formula; case; theory; remark; +2/+1 CTL with respect to the VBM of Ge [eV]; +2/0 CTL with respect to the VBM of Ge [eV]; +1/0 CTL with respect to the VBM of Ge [eV]
O vacancy with added H and F near the interface of GeO2 on Ge(001); distance from interface 1 into the amorphous GeO2: 0.4 Å; TASK; "one site in one model; one charge is only metastable; the same calculation in HSE06 missed its lab check"; 1.01; -0.27; -1.55